When monoclinic Bi$_4$NO$_4$I (space group C2/m) is calculated with DFT-PBEsol, the electron band mass is 0.22 m_e.
We ran GW (G0W0@PBE) on orthorhombic Si$_2$N$_2$O (disilicon dinitride oxide) (space group Cmc2$_1$) and found that its calculated electronic band gap is 7.09 eV.
When monoclinic Pd$_2$Ni$_2$GeSi$_3$ (space group Pm) is calculated with PW91, the electronic DOS in a window of about ±0.2 eV centered on the Fermi energy is 0.320 states/eV per atom.
We ran PW91 on HgSO4 (mercuric sulfate) (space group Pmn21) (cell parameters taken from CdSO4) and found that its electron band mass is 0.36 m_e.
We ran PET-OMAD-S (machine-learned potential) on trigonal Sn$_3$SeTe$_2$ (space group P-3m1) (P = 2 GPa) and found that its volume is 28.2 A^3/atom.
When orthorhombic zinc silicon nitride (+1.5% strain applied along the [100] axis) is calculated with mBJ, the direction-averaged hole mass m$_h$ (harmonic mean) is 1.394 m_e.
We ran DFT-PBE on cubic lanthanum cobalt oxide (P = 6 GPa) and found that its electronic DOS in a window of about ±0.2 eV centered on the Fermi energy is 0.741 states/eV per atom, its spin polarisation near the Fermi level is -76.33 % and its maximum site-projected spin moment is 1.136 Bohr magnetons.
When a sheet of MoSSe is calculated with PW91, the average in-plane Young's modulus Y$_{2D}$ is 87.38 N/m.
When trigonal InGaAlSb$_3$ (space group P3m1) is calculated with MACE-MPA-0 (machine-learned potential) (remark: without LO-TO splitting), the maximum zone-center phonon frequency (no LO-TO splitting) is 287 1/cm.
We ran DFT-PBE on tetragonal ordered Hf$_{0.5}$Ti$_{0.5}$O$_2$ (space group I-4m2) and found that its electron band mass is 0.82 m_e.
When triclinic Zr$_7$P$_4$O$_8$ (space group P-1) (uniaxial [010] strain of +1.5%, laterally clamped) is calculated with DFT-PBEsol, the calculated electronic band gap is 0.49 eV.
We ran DFT (r2SCAN) on trigonal SnPb$_2$SeTe$_2$ (space group P-3m1) (-1.2% strain applied along the [11-20] axis) and found that its mean lateral strain ε$_{lat}$ is 0.373 %.